Computed values

Formula & Space group & Case & Method & Calculated band gap [eV] & experimental value \\
\hline
A-type Y2O3 & P-3m1 & - & GW (G₀W₀@PBE) & 5.85 & Y2O3 (cubic, Ia-3): band gap = 5.6 eV \\
cubic LiTl2InF6 & #225 & +1% uniaxial strain along [001] & DFT (LDA) & 3.84 & - \\